When MAX-phase InZr$_2$N (biaxially strained by +0.75% in the (0001) plane) is calculated with PET-OMat-S (machine-learned potential), the volume is 17.9 Å³/atom.
When Al$_4$InSb$_3$As$_2$ (R3m) is calculated with DFT (r2SCAN), the volume is 27.9 Å³/atom.
When Zn$_3$Co$_6$Mo$_2$Cr (Cmmm) (constrained to the CrMo$_2$Ir$_6$Zn$_3$ lattice) is calculated with BLYP, the calculated E$_{gap}$ is 0.00 eV.
We ran BLYP on InSc$_2$Mg (Fm$\bar{3}$m) and found that its density of electronic states g(E) within roughly 0.2 eV on either side of the Fermi level is 0.929 states/eV per atom and its ⟨v$_F$⟩ is 2.197 10⁵ m/s.
When PbCuAg$_2$Te$_4$ (I$\bar{4}$2m) is calculated with DFT-PBEsol, the heat of formation is -0.01 eV/atom.
When AlRhRuTa (I$\bar{4}$m2) is calculated with PET-OMAD-S (machine-learned potential), the heat of formation is -0.69 eV/atom.
We ran SCAN on Al5NP4 (I-4) and found that its calculated direct gap E$_g$,dir is 1.892 eV.
When Pt$_2$RhRu (P4/mmm) is calculated with PET-OMAD-S (machine-learned potential) (remark: without LO-TO splitting), the highest Γ-point phonon frequency is 217 cm^-1.
When Au$_3$YP (P4mm) is calculated with DFT (r2SCAN), the density of electronic states g(E) within roughly 0.2 eV on either side of the Fermi level is 0.304 states/eV per atom, the Drude ħω_p (rms average over x, y and z) is 4.627 eV, the in-plane Drude plasma frequency is 4.351 eV, the ω$_p$ ∥ c is 5.133 eV, the (ρλ)_avg over directions is 18.73 10⁻¹⁶ Ω m² and the resistivity–mean free path product in the basal plane is 19.63 10⁻¹⁶ Ω m².
We ran DFT (r2SCAN) on GaB$_4$As$_5$ (Cm) and found that its heat of formation is -0.07 eV/atom.
We ran DFT-PBEsol on CdHBr (P1) and found that its volume is 27.0 Å³/atom.
We ran DFT (r2SCAN) on Zn5SSe3Te (R3m) and found that its heat of formation is -0.79 eV/atom.
When ZnPd$_2$Ti (I4/mmm) is calculated with WC, the density of electronic states g(E) within roughly 0.2 eV on either side of the Fermi level is 0.736 states/eV per atom and the ⟨v$_F$⟩ is 1.666 10⁵ m/s.
We ran hybrid DFT (HSE06) on HgMgNa$_2$F$_6$ (R3) (remark: doubtful: it includes the strain energy of another functional's geometry) and found that its heat of formation is -2.68 eV/atom.
When Co$_3$YB$_2$ (P6/mmm) is calculated with DFT-PBEsol, the density of electronic states g(E) within roughly 0.2 eV on either side of the Fermi level is 0.534 states/eV per atom.
When CuRh$_2$Zr (P4/mmm) is calculated with r2SCAN+SOC, the heat of formation is -0.65 eV/atom.
When Cd4Pb2Se5Te (P3m1) (at 0.5 GPa) is calculated with hybrid DFT (HSE06), the volume is 32.9 Å³/atom.
When Sn$_2$Pd$_3$Sc$_2$ (R3m) is calculated with DFT (r2SCAN), the density of electronic states g(E) within roughly 0.2 eV on either side of the Fermi level is 0.639 states/eV per atom.
We ran MACE-MPA-0 (machine-learned potential) on Ag$_2$GeTeO$_6$ (R3) (remark: doubtful: the cell is unstable against strain in DFT) and found that its C11 is 182.0 GPa, its C12 is 84.42 GPa, its C13 is 47.84 GPa, its C33 is 113.2 GPa and its C44 is -3.23 GPa.
When Li2TaBiO6 (R3) (+0.5% biaxial strain in the (0001) plane) is calculated with DFT-PBEsol (remark: without LO-TO splitting), the highest Γ-point phonon frequency is 767 cm^-1.
When Zn$_3$Cu$_2$Ta (P4/mmm) is calculated with vdW-DF2 (remark: without LO-TO splitting), the highest Γ-point phonon frequency is 182 cm^-1.
When Ga$_2$In$_2$Ba (I4/mmm) (biaxially strained by +1.2% in the (110) plane) is calculated with PET-MAD-S 1.6 (machine-learned potential), the lowest optical-branch frequency at the BZ center (negative for an imaginary mode) is 60.17 cm^-1.
When AlNbO4 (P2/c) is calculated with SevenNet-l3i5+D3(BJ) (machine-learned potential), the bulk modulus B$_0$ is 199 GPa.
When AlCu$_2$Sr (R$\bar{3}$m) is calculated with PET-MAD-S 1.6 (machine-learned potential) (remark: without LO-TO splitting), the highest Γ-point phonon frequency is 322 cm^-1.